DFT results

Q: What does r²SCAN+rVV10 give for Ta2Te3 (C2/m) (at a temperature of 300 K) (remark: metallic, and in good metals electrons carry most of the heat; the lattice part leaves out scattering by electrons, so may be too high)?
A: The electronic thermal conductivity at 300 K from the Wiedemann–Franz law (r2SCAN) is 3.4 W m⁻¹ K⁻¹, the lattice contribution to the thermal conductivity along a within one grain of size 100 nm is 0.43 W m⁻¹ K⁻¹, the intragranular κ_lat along the b axis (grain size 100 nm) is 5.2 W m⁻¹ K⁻¹ and the grain-interior phonon thermal conductivity parallel to c at 100 nm grain size is 1.9 W m⁻¹ K⁻¹.

Task: estimate the r2SCAN result for IrNb3 (Pm-3n) (at a temperature of 300 K) (remark: metallic, and in good metals electrons carry most of the heat; the lattice part leaves out scattering by electrons, so may be too high).
Answer: Wiedemann–Franz electronic thermal conductivity at 300 K 24 W m⁻¹ K⁻¹, κ_lat 34 W m⁻¹ K⁻¹, κ_lat without phonon-isotope scattering 34 W m⁻¹ K⁻¹, lattice thermal conductivity at a grain size of 100 nm 19 W m⁻¹ K⁻¹, phonon thermal diffusivity 15 mm²/s, C_V per unit volume 2.29 MJ/(m³ K) and heat-capacity-weighted relative anharmonic linewidth (% of phonon frequency) 0.23